r²SCAN+rVV10 run on CsKPt3Se4 (Fdd2, No. 43) finished: volume = 27.1 Å³ per atom
r²SCAN+rVV10 run on Tl2BaTe2 (R-3m, No. 166) finished: volume = 38.2 Å³ per atom
r²SCAN+U run on RaLa2CoO5 (Immm, No. 71) finished: formation energy = -3.00 eV per atom
DFT-r2SCAN run on BaAg2TiSe4 (Pma2, No. 28) finished: magnetic moment = 0.00 μB per atom
r²SCAN+rVV10 run on Hg2Au4S3 (Ibam, No. 72) finished: volume = 22.1 Å³ per atom
r²SCAN+U+rVV10 run on V(OH)2 (P-3m1, No. 164) finished: formation energy = -1.53 eV per atom
DFT-r2SCAN run on NaAgAs2S4 (P1, No. 1) finished: density = 3.78 g/cm³, energy above competing phases = 15 meV/atom, cohesive energy = 3.12 eV/atom
r²SCAN+D4 run on NH3I (R-3m, No. 166) finished: volume = 15.7 Å³ per atom
PBEsol, on the structure from HSEsol, of the electrons alone, at long wavelengths run on NaMgAs (Pnma, No. 62) finished: refractive index in PBEsol = 3.009, birefringence in PBEsol = 0.070
r²SCAN+U run on LiCoFeO3 (C2/m, No. 12) finished: calculated least direct gap = 0.87 eV
DFT-r2SCAN run on LiSc2Ga3 (P63/mmc, No. 194) finished: volume = 17.7 Å³ per atom
DFT-r2SCAN run on Ba6Cr5SiO16 (R3, No. 146) finished: volume = 14.4 Å³ per atom
DFT-r2SCAN run on Ba2CuUO6 (I4/m, No. 87) finished: density = 7.51 g/cm³, energy above competing phases = 18 meV/atom, cohesive energy = 5.88 eV/atom
r²SCAN+rVV10 run on Ba2Pt3 (P63/mmc, No. 194) finished: calculated band gap = 0.00 eV
DFT-r2SCAN run on Rb2Gd4Pd2O9 (C2/m, No. 12) finished: formation energy = -2.57 eV per atom
r²SCAN+U run on Ra2MnCl6 (P-3m1, No. 164) finished: magnetic moment = 0.00 μB per atom
DFT-PBE run on NiAs-type CrTe finished: largest atomic moment = 3.65 μB, magnetisation = 0.97 T, size of the spin polarisation at Fermi level = 38 %, lead of parallel spins over the best other order = 9 meV per magnetic atom; vs expt.: ordered moment = 2.45 μB (NiAs type, for Cr), saturation magnetisation = 0.302 T (298 K)
DFT-r2SCAN run on KZn4P3 (P4/mmm, No. 123) finished: formation energy = -0.40 eV per atom
r²SCAN+rVV10 run on Al2TeS2 (I41md, No. 109) finished: volume = 25.2 Å³ per atom
r²SCAN+rVV10 run on KCoS2 (C2/c) finished: largest atomic moment = 2.36 μB, magnetisation = 0.13 T, lead of parallel spins over the best other order = -123 meV per magnetic atom
DFT-r2SCAN run on EuNbN2 (Fd-3m, No. 227) finished: largest atomic moment = 6.42 μB, magnetisation = 1.51 T, size of the spin polarisation at Fermi level = 33 %, lead of parallel spins over the best other order = 3 meV per magnetic atom
DFT-r2SCAN run on Rh3In2Pb (P6/mmm) finished: density = 10.30 g/cm³, energy above competing phases = 64 meV/atom, states at Fermi level = 0.42 per eV per atom
DFT-r2SCAN run on NaLi3(SO4)2 (P-3, No. 147) finished: magnetic moment = 0.00 μB per atom
derived from the RPA on formation and cohesion (on PBEsol's orbitals) run on ScCuSi (P-62m, No. 189) finished: heat of formation per weight by the RPA = 1.403 kJ/g
DFT-r2SCAN run on Y2Cu2O5 (P21212, No. 18) finished: magnetic moment = 0.00 μB per atom
DFT-r2SCAN run on LiTi2O3 (Immm, No. 71) finished: density = 4.62 g/cm³, cohesive energy = 6.06 eV/atom, states at Fermi level = 0.074 per eV per atom
DFT-PBE run on CsBaBr3 (Cmcm) finished: volume = 45.4 Å³ per atom
r²SCAN+rVV10 run on BaSb2N4 (P21, No. 4) finished: magnetic moment = 0.00 μB per atom
r²SCAN+rVV10 run on K2TiO3 (Cmcm, No. 63) finished: formation energy = -2.70 eV per atom; vs expt.: formation enthalpy = -1610 kJ/mol
DFT-r2SCAN run on Mn2TlP2 (I4/mmm, No. 139) finished: density = 6.03 g/cm³, energy above competing phases = 89 meV/atom, cohesive energy = 3.42 eV/atom, states at Fermi level = 0.33 per eV per atom
PBE+U run on AgNiF3 (Pm-3m, No. 221) finished: formation energy = -1.83 eV per atom
DFT-PBE run on TlAg5Te3 (P21/m, No. 11) finished: magnetic moment = 0.00 μB per atom